First-principles data

At the PBEsol level, Pb2SeTe (R-3m) (-1% biaxial strain in the (0001) plane) shows a cell parameter a of 4.391 Å, a lattice constant c of 21.95 Å, a mass density of 8.440 g/cc, an average nearest-neighbor distance of 3.093 Å, a shortest bond length from Pb to its first coordination sphere of 3.058 Å and a longest Pb–neighbour distance in the first coordination sphere of 3.198 Å.
According to PBEsol, CN₅Ti₆ (P2/m, No. 10) has a formation energy per atom of -1.8 eV atom⁻¹.
According to PBEsol, MgSe₂Zn (P3m1, No. 156) has a mass density of 4.234 g/cc, an average nearest-neighbor distance of 2.476 Å, a cell parameter a of 4.087 Å, a lattice constant c of 6.713 Å and a mean distance d_avg of the 4 nearest atoms from the Se site of 2.508 Å.
According to WC, BiBr₆Li (R3̄, No. 148) has a formation energy per atom of -0.7 eV atom⁻¹.
According to PBEsol, Al₄C₆Hf₃ (R3̄m, No. 166) (under biaxial strain of +0.75% in the (0001) plane) has a cell parameter a of 3.326 Å, a lattice constant c of 48.50 Å, a mass density of 7.671 g/cc, an average nearest-neighbor distance of 2.117 Å, a shortest bond length from Al to its first coordination sphere of 1.940 Å and a longest Al–neighbour distance in the first coordination sphere of 2.174 Å.
At the PET-OMAD-S+D3(BJ) (machine-learned potential) level, InSbSe₂Te (R3m, No. 160) (remark: without LO-TO splitting) shows a maximum zone-center phonon frequency (no LO-TO splitting) of 192 cm-1.
At the PBE+D3(BJ) level, Se₅Te₃W₄ (Cm, No. 8) (under biaxial strain of +2.4% in the (100) plane) shows a cell parameter a of 26.87 Å, a unit-cell edge length b of 3.442 Å, a lattice constant c of 5.940 Å, a mass density of 9.338 g/cc, an average nearest-neighbor distance of 2.596 Å and a shortest bond length from W to its first coordination sphere of 2.547 Å.
At the PET-OMat-S (machine-learned potential) level, CaYb (Pmmn, No. 59) (-0.75% strain applied along the [100] axis) (remark: doubtful: it relaxed to a cell whose proportions differ from the given one's by over 8%) shows an atomic volume of 35 Å³ per atom.